Computed values

Formula, System, Functional, Remark, Quadrupole coupling C_Q of ⁷¹Ga [MHz], Field-gradient asymmetry η
melt-quenched amorphous InGaZnO4 (quench rate 3 K/ps), "Ga atom (bonded to 5 O; 2.31 Å from the defect) at an O vacancy holding two H (charge 0; as two H on metals; the missing O was bonded to 3 In and 1 Zn; nearest metals Zn at 1.9 Å, In at 2.2 Å, In at 2.2 Å, In at 2.3 Å and Ga at 3.1 Å)", r2SCAN meta-GGA, such values missed their lab check; a learned potential made the glass, 18.4, 0.25